Calculated properties

single Ir vacancy on Si-terminated IrSi(011) (MnP type), ideal cut, lowest-energy termination
functional: PBEsol + transition-state theory with r²SCAN vibrations
remark: the same calculation in r2SCAN missed its lab check on pure metals' adatoms; the perfect crystal would probably distort at 0 K; a lower path may exist; the crystal distorts easily, so it may depend on the cell
log10 of the defect's own diffusion coefficient in cm²/s at 300 °C (along [100]): -18.4

the Cu adatom on Al/Cu-terminated θ-CuAl2(101), top atoms shifted to the lowest form found in the cut's own cell
functional: PBEsol
remark: the same calculation in r2SCAN missed its lab check on pure metals' adatoms; its lowest form is Cu on Al's site plus Al adatom; a lower path may exist; this form of the face wouldn't be stable in equilibrium; the path runs obliquely to this direction
migration barrier (along [-1-11]): 1.08 eV
activation energy of diffusion, formation plus migration (along [-1-11], stoichiometric crystal at 300 °C): 1.27 eV
migration barrier counted from the lowest metastable state on its path (along [-1-11]): 0.76 eV
migration barrier (across [-1-11]): 1.08 eV
activation energy of diffusion, formation plus migration (across [-1-11], stoichiometric crystal at 300 °C): 1.27 eV
migration barrier counted from the lowest metastable state on its path (across [-1-11]): 0.76 eV

CHNC(CH₃)NC(ads) on CoAl(110) with Al/Co termination
functional: r²SCAN+rVV10//rev-vdW-DF2
remark: the same calculation in rev-vdW-DF2 missed its lab check; the slab's lower magnetic state isn't used
formation energy (against CH4(g), NH3(g) and H2(g)): 5.26 eV

BPSG (Si₂₈B₆P₄O₇₅ model, Si:B:P = 14:3:2), reaction B-O + H2O → B-OH + H-O of one molecule with one B-O bond, at one 1.36 Å bond picked for a low product, with the attacked B bonded to 3 O, and the leaving O to 1 B and 1 Si at an angle of 149° to the bond
functional: r²SCAN+rVV10
remark: the glass is a bond-switching model; other bonds change too
zero-point correction to the reaction energy (from the free gas and the empty glass): 0.12 eV

clean Ru(0001), (cyclopentadienyl)tris(dimethylamido)hafnium adsorbed on a full inhibitor layer of C6H6 (bound by C6H6 → C6H6*; 2.5 per nm²), 1.57 nm² cell
functional: optB88-vdW//r²SCAN+rVV10
remark: not checked against measurements
molecular adsorption energy (negative if bound): -0.95 eV

interstitial O₂ molecule in a-InGaO with In:Ga = 2:1, mean over sites beside voids
functional: DD-PBE0
remark: a learned potential made the glass; not checked against measurements, and a related check on crystals missed
transition level below conduction band (0/-2): 0.95 eV
transition level below conduction band (0/-1): 1.16 eV
transition level below conduction band (-1/-2): 0.74 eV

C diffusion along the coincidence interface of Rh(111) with β-Si3N4(0001), matched at 25:3 surface cells, rotated by 30°, Si3N4 strained by 2% and 2%
functional: r²SCAN
remark: this method missed its lab check; an idealized interface
activation energy including any defect formation (along [-101]): 1.55 eV
activation energy including any defect formation (along [1-21]): 1.55 eV
activation energy in the easiest direction minus the bulk's: -0.06 eV
activation energy in the easiest direction minus the bulk's, plus the segregation energy: -0.95 eV

amorphous InGaZnO₄, In atom (neighbours O at 2.05, 2.11, 2.12, 2.27 and 2.33 Å; nearest metal Zn at 3.10 Å; 2.47 Å from the defect) at interstitial H (charge 0; as H on metal; nearest metals Zn at 1.8 Å, Zn at 2.4 Å, Ga at 2.4 Å, In at 2.5 Å and In at 2.9 Å)
functional: r²SCAN
remark: a learned potential made the glass; this form is never the stable one in HSE06
net s spin on the atom (in its PAW sphere): -0.003 electrons
net p spin on the atom (in its PAW sphere): -0.001 electrons
net d spin on the atom (in its PAW sphere): 0.003 electrons